Formula & Symmetry & System & Theory & Remark & Result \\
\hline
the gas-phase reaction SiMe3(NHSiMe3) + H2O → SiMe3(OH) + SiMe3(NH2) & - & - & PBE0-D3(BJ) & - & magnitude of the transition state's imaginary frequency 714 cm-1; O-H distance in the transition state (breaking bond) 1.352 Å; Si-N distance in the transition state (breaking bond) 1.898 Å; N-H distance in the transition state (forming bond) 1.155 Å; Si-O distance in the transition state (forming bond) 2.104 Å \\
a-Si$_{3}$N$_{4}$ with an areal density of 4.3 per nm² for NH$_{2}$ and 4.3 per nm² for NH & - & reaction N-H* + BuCCH → N-(BuCCH·H)* (BuCCH = 1-hexyne), 1.16 nm² slab cell, gas phase at 10 Pa & transition-state theory on HSE06-D3(BJ)//r²SCAN+rVV10 & r2SCAN+rVV10 missed its lab check on sticking probabilities; its edge-sharing tetrahedra may be unusually reactive; one patch of a glass that a learned potential made; the slab has a lower form; with estimated vibrations & Arrhenius activation energy of the reaction from the adsorbed state (250 °C) 1.82 eV; log10 of the rate constant of the reaction from the adsorbed state in s⁻¹ (250 °C) -6.0; log10 of the reverse rate constant in s⁻¹ (250 °C) -16.0; log10 of the reaction probability per collision (250 °C) -15.8 \\
gaseous Ru(Me-amd)2(CO)2 & - & name: dicarbonylbis(N,N'-dimethylacetamidinato)ruthenium & ωB97M-V//ωB97X-D3(BJ) & - & N 2p share of the orbital emptied by vertical ionization 72 %; Ru 4d share of the orbital emptied by vertical ionization 14 %; H 1s share of the orbital emptied by vertical ionization 8 %; root-mean-square radius of the orbital emptied by vertical ionization 1.9 Å \\
Pt$_{4}$Lu$_{3}$ & R$\bar{3}$, no. 148 & after r2SCAN structural relaxation & r²SCAN with spin–orbit coupling & - & product ρλ of resistivity and mean free path (constant mean free path, along a) 27.8 ×10⁻¹⁶ Ω m²; product ρλ of resistivity and mean free path (constant mean free path, along c) 24.6 ×10⁻¹⁶ Ω m²; product ρλ of resistivity and mean free path (constant mean free path, from the conductivity's mean over directions) 26.7 ×10⁻¹⁶ Ω m² \\
monoclinic HfO$_{2}$ & P2$_{1}$/c, no. 14 & Sr$_\text{Hf}$-S$_\text{O}$, charge +4, at a 3-fold site of O, C1 symmetry, local vibrational mode: the 3rd highest of 3, mainly a stretch of O-S & r2SCAN meta-GGA & may lie within the host's longitudinal optical band & share of the mode's kinetic energy (on an O 1.56 Å from the defect's S) 0.54; share of the mode's kinetic energy (on the defect's S) 0.34 \\
SiH(ads) on Pt(111) & - & A = 1.29 nm² & r²SCAN+rVV10//rev-vdW-DF2 & the surface itself rearranges; may be far too high, as forms that rebuild the surface were set aside & mean formation energy per adsorbate (7.8 per nm², against SiH4(g) and H2(g)) -2.14 eV \\
interstitial oxygen in low-density amorphous InGaZnO$_{4}$ (5.24 g/cm³) & - & at a site where it rests at charge 0 as a peroxide ion, with O bonded to Ga at 1.93 Å, In at 2.14 Å, and O bonded to In at 2.24 Å, Zn at 2.31 Å, In at 2.31 Å & r2SCAN meta-GGA & a learned potential made the glass; not checked against measurements, and a related check on crystals missed; a single hole may be bound too weakly; one site in one model & effective correlation energy U -0.16 eV \\
4H-SiC & - & C$_\text{i}$, net spin moment: 1 μB for charge +1, 2 μB for charge 0 & r2SCAN meta-GGA & the spin is unsure & mass-weighted displacement ΔQ between the charge states (+1/0) 0.80 amu^½ Å; largest displacement of an atom between the charge states (+1/0) 0.07 Å \\